Computed values

r²SCAN on r²SCAN+rVV10 geometries run on bare TiN(100), F atom (in C4F5; bonded to C; one of 4 alike) of reacted hexafluorobutadiene (split into C4F5 (on Ti) and F (on Ti)), coverage 0.86 per nm² (remark: other products may be lower) finished: Bader charge of F (ground state) = -0.66 e, range of the initial-state F 1s shifts over the like atoms (highest less lowest) = 0.32 eV